formula & symmetry & theory & energy of formation [eV/atom] \\
\hline
W$_2$Nb$_2$TaSi$_{10}$ & Fmmm & PET-OMat-S (machine-learned potential) & -0.4 \\